r²SCAN+rVV10 predicts that Al2La6SiSe14 (P3) has an elastic constant C11 of 96.2 GPa, an elastic constant C12 of 35.0 GPa, an elastic constant C13 of 41.4 GPa, an elastic constant C33 of 75.2 GPa, an elastic constant C44 of 30.5 GPa and an elastic constant C14 of 1.5 GPa. r²SCAN+rVV10 gives Mn2PdTe6 (P-31m) a bulk modulus B of 41 GPa. hybrid DFT (HSE06) gives Np2Na2RbO7 (I4/mmm) a computed minimum direct energy gap of 3.18 eV. DFT (r2SCAN) gives Ru12La2As7 (P-6) a partial DOS of La 5d states at E_F per eV and La atom of 0.31, a partial DOS of La 4f states at E_F per eV and La atom of 0.067, a partial DOS of Ru 4d states at E_F per eV and Ru atom of 0.59, a partial DOS of As 4s states at E_F per eV and As atom of 0.026 and a partial DOS of As 4p states at E_F per eV and As atom of 0.12. DFT (r2SCAN) gives PdRh3 (P4/mmm) an ε′(633 nm) of -34 and a dielectric loss factor ε″ at 633 nm wavelength of 28. r²SCAN+rVV10 predicts that AuKCl3 (P21/c) has an average Bader charge of K of 0.88 e, an average Bader charge of Au of 0.61 e and an average Bader charge of Cl of -0.50 e. r²SCAN+rVV10 predicts that C18H12N2O2Pt (P21/c) has a ΔE_hull of 208 meV/atom, a cohesive energy (E_coh) of 5.46 eV per atom, a mass per unit volume of 2.40 g/cm3 and a ΔH_f (incl. SOC) of -0.079 eV per atom. r²SCAN+U shifted to the HSE06 gap gives UCrLaO6 (P-31c) a n(0) of 2.08, a high-frequency relative permittivity of 4.31, a refractive index at 589 nm of 2.13, a double refraction at long wavelengths of 0.127, a birefringence at 589 nm of 0.144 and an Abbe number V_d of 25.